compound; space group; system; measured; theory; remark; result
IrZn₈; -; slab cut parallel to the (100) plane, approx. thickness: 8 Å, orientation: {110} (parent cubic basis), substitution: Hg for outermost Zn; -; GGA-PBEsol; -; E_vac − EF 4.39 eV
MgYAg₂; P4/mmm; -; -; r2SCAN meta-GGA; -; bulk modulus B 67 GPa
ULa₂O₆ (112̄0); P3̄m1; thickness t = 3.9 Å; -; GGA-PBEsol; -; ionization potential (IP) 5.22 eV
Ta₃V₂C₅ (100); C2/m; thickness t = 8.9 Å; -; GGA-PBEsol; -; surface energy per unit area 3.56 J m⁻²
cinnabar-type mercuric selenide; -; -; HgSe (F-43m): band gap = 0.0 eV (zero-gap material); r2SCAN meta-GGA; -; "calculated largest spacing between adjacent energy levels near the Fermi level 1.072 eV; calculated HOMO-LUMO energy gap ΔEHL 1.072 eV"
ordered In₀.₈₇₅Ga₀.₁₂₅As₀.₆₂₅Sb₀.₃₇₅; Pm; Se incorporated on the As sublattice (SeAs) (site 4 of 5), substituted fraction x = 1/10; -; r2SCAN+SOC; doubtful: it includes the strain energy of another functional's geometry; substitutional energy 0.05 eV
Co₂NiCuAl₄; Amm2; In incorporated on the Al sublattice (InAl) (site 1 of 2), substituted fraction x = 1/16; -; HSE06 hybrid DFT; -; substitutional energy 1.71 eV
IrRh (110); Pmmn; thickness t = 6.6 Å; -; GGA-PBEsol; -; E_vac − EF 5.35 eV